Computed values

compound & symmetry & method & result \\
\hline
ScMg5Pt6 & Cmmm & r2SCAN & real part of the dielectric constant at a wavelength of 633 nm -10; imaginary relative permittivity (2nk) at 633 nm 18 \\
BaSrGdSbO$_6$ & P$\bar{1}$ & HSE06 & computed bandgap 5.6 eV \\
PrP & Fm-3m & r2SCAN+rVV10 & real part of the dielectric constant at a wavelength of 633 nm 6.7; imaginary relative permittivity (2nk) at 633 nm 8.8 \\
NbIBrCl2 & Immm & r2SCAN+rVV10 & formation enthalpy -1.2 eV atom⁻¹ \\
CsLiCoBr$_4$ & P2$_1$/m & r2SCAN+U+rVV10 & splitting between the top valence band and the next same-spin band 0.30 eV \\
HfZrCu$_2$Ga$_2$ & P$\bar{6}$m2 & r2SCAN & lightness (L*) 75; redness (a*) 1; b* (CIELAB color) 6; metric chroma C*$_{ab}$ 6 \\
YAg$_4$ & I4/m & r2SCAN & ρλ along the worst axis 18.5 ×10⁻¹⁶ Ω m² \\
EuGdCuS$_3$ & Cmcm & r2SCAN & V$_{zz}$ at the Eu nucleus -6.59 ×10²¹ V/m²; EFG asymmetry parameter η at the Eu site 0.76; size of the Eu NMR quadrupolar coupling C$_Q$ 144 MHz; highest nuclear quadrupole resonance frequency of europium 39.6 MHz; V$_{zz}$ at the Gd nucleus 3.20 ×10²¹ V/m²; EFG asymmetry parameter η at the Gd site 0.56 \\
Sc$_2$Pt$_2$Ge$_3$ & Cmcm & r2SCAN & electron occupation of the 3d subshell per scandium atom 1.9; E$_F$-referenced center of mass of the occupied Sc 3d partial DOS -2.32 eV; electron occupation of the 5d subshell per platinum atom 9.0; E$_F$-referenced center of mass of the occupied Pt 5d partial DOS -4.28 eV; electron occupation of the 4s subshell per germanium atom 1.4; E$_F$-referenced center of mass of the occupied Ge 4s partial DOS -9.88 eV \\
Zn$_3$SnS$_2$F$_6$ & P$\bar{3}$m1 & r2SCAN & shortest Sn–F bond length 1.99 Å; shortest Zn–S bond length 2.21 Å \\
Ti$_3$V$_3$Au$_2$ & Pmm2 & r2SCAN & average volume of titanium atoms by Bader partitioning 11.4 Å³; average volume of vanadium atoms by Bader partitioning 13.2 Å³; average volume of gold atoms by Bader partitioning 25.2 Å³ \\
AgNbMoO$_6$ & P$\bar{3}$1c & r2SCAN shifted to the HSE06 gap & ordinary refractive index at 589 nm 3.00; index of refraction along c at a wavelength of 589 nm 3.01 \\
Sc$_2$W$_2$C$_3$ & C2/m & r2SCAN & incompressibility 177 GPa \\
TaBr$_2$F$_2$ & Immm & r2SCAN+rVV10 & m$_h$* along c 2.2 m_e; hole eff. mass (a direction) 4.5 m_e \\
Ca$_2$Zn$_3$Ge & Pmc2$_1$ & r2SCAN & volume 20 Å³ per atom \\
Na$_2$LiRuF$_6$ & P2$_1$/c & r2SCAN shifted to the HSE06 gap & long-wavelength refractive index 1.52; high-frequency dielectric constant 2.32; index of refraction n for 589 nm light 1.54; birefringence Δn at long wavelengths 0.015; birefringence value (Δn) at λ = 589 nm 0.018; Abbe number 38 \\